First-principles data

[r2SCAN] triclinic Pb8Zn3F22 [#1], metal: Li, role: cathode: mean Li half-cell voltage on discharge to 1.5 V = 2.48 V, lithium storage capacity with a lower cutoff voltage of 1.5 V = 260 mAh/g, volume change on Li uptake down to 1.5 V = 32 %